Computed values

crystal  functional  remark  energy barrier for passing through the monolayer from its lowest-energy site [eV]
single Pt adatom on free-standing pristine monolayer 1H-WSe2 under 6% biaxial tensile strain  HSE06+rVV10 on r2SCAN+rVV10 geometries  not checked against measurements  1.69